DFT results

According to r²SCAN, a Ga atom (bonded to 4 O at 1.77 to 1.90 Å) in amorphous In-Ga-Zn oxide (In:Ga:Zn = 1:3:6) (defect-free, quenched sample 4) (remark: such values missed their lab check; a learned potential made the glass) has a C_Q(⁷¹Ga) of -15.6 MHz and an EFG asymmetry parameter η of 0.27. At the r2SCAN on r2SCAN+rVV10 geometries level, the reaction Mg-O + H2O → Mg-OH + H-O of one molecule with one Mg-O bond in amorphous phase of MgSiO3 (at one 3.04 Å bond picked as typical, with the attacked Mg bonded to 5 O, and the leaving O to 2 Si at angles of 77° and 149° to the bond) (remark: barely checked against measurements; a learned potential made the glass; other bonds change too; probably about 0.2 eV too low, to judge by coupled cluster on molecules; the search is unsure in glasses with a metal; the attacked bond doesn't fully break; counted from a lower form of the glass) shows a barrier height ΔE‡ relative to the infinitely separated molecule and glass of 1.13 eV. At the r2SCAN+rVV10 level, perovskite CaHfO3 ((001) film at +1% biaxial strain, space group P21/m) (remark: not checked against measurements) shows an energy cost of straining the stress-free cell of 14.6 meV per formula unit and an average in-plane stress (tensile positive) of 3.6 GPa. At the r2SCAN+SOC + Boltzmann transport with a constant relaxation time level, ε-NiIn (P6/mmm) (r2SCAN structure) (remark: the same calculation in r2SCAN missed its lab check on Hall coefficients for a constant mean free path; so anisotropic that a polycrystal's value can lie far from the mean) shows a weak-field ordinary Hall coefficient at 295 K with the magnetic field along the a axis of 2.08 ×10⁻¹⁰ m³/C, an ordinary weak-field Hall coefficient at 295 K with the field along the c axis (negative for electron-like carriers) of -5.78 ×10⁻¹⁰ m³/C and an orientationally averaged weak-field ordinary Hall coefficient at 295 K of -0.540 ×10⁻¹⁰ m³/C. According to transition-state theory on ωB97M-V//r2SCAN+rVV10, the reaction O-[C5H13O2Si]* + Hf(NMe2)4 → O-Hf(NMe2)3* + [C5H13O2Si]NMe2* (Hf(NMe2)4 = tetrakis(dimethylamido)hafnium) at a full inhibitor layer of trimethoxy(propyl)silane (bound by Si(nPr)(OMe)3 + H* → SiC5H13O2* + CH4O; 2.5 per nm²) on amorphous HfO2 surface with an OH density of 6.7 nm⁻² (1.19 nm² surface unit cell, gas-phase pressure of 10 Pa) (remark: not checked against measurements; from a constrained structure, not a true saddle; one patch of a glass that a learned potential made; with estimated vibrations) has a log10 of the rate constant from the adsorbed state in s⁻¹ at 250 °C of -23.5. According to HSE06//r2SCAN+rVV10, the reaction OH(surface) + HCl(g) → Cl(surface) + H2O(g) on OH-terminated 4H-SiC(0001) (one OH per surface Si) with 6.1 OH/nm² replaced by Cl (A = 0.98 nm² per surface cell) (remark: r2SCAN+rVV10 missed its lab check on metals; on the hexagonally stacked one of this polytype's two terraces; the starting surface has a lower form) has a mean reaction energy between zero coverage and this coverage of 0.51 eV and a mean differential reaction energy over the coverage step from 3.1 per nm² to this coverage of 0.57 eV. At the rev-vdW-DF2 level, an ordered monolayer of the thiol C12H10S (R-SH → RS* + ½ H2, R = biphenyl-4-yl) on bare Au(111) surface (3.92 molecules/nm², 2 per cell) (remark: this kind of calculation missed its lab check; without the metal adatoms that real thiolates bind; without the herringbone reconstruction) shows a monolayer thickness (top atom of the uncoated surface to top atom of the molecules, excluding H) of 8.9 Å. According to r2SCAN+rVV10, perovskite BaTiO3 with 1 Al for Ti and 1 F for O in 8 formula units (lowest arrangement found, stress-free, space group Cm, pseudocubic axes a ≤ b ≤ c) (remark: not checked against measurements; the cell is polar, so this may be a frozen ferroelectric's response; includes local shifts around the defects) has an ionic polarization P_ion (nominal charges) of 19.0 μC/cm2.